- Ti2AlN in P63/mmc, no. 194, one C atom captured by the Al monovacancy, 3 Ti and 2 Al around C, counting Al vacancy formation relative to pure Al, C supplied by CH4 with loss of H2: r2SCAN meta-GGA (remark: not checked against measurements; a site further from the vacancy may bind it more) solution energy without ZPE correction 5.13 eV, E_sol (with ZPE) 4.53 eV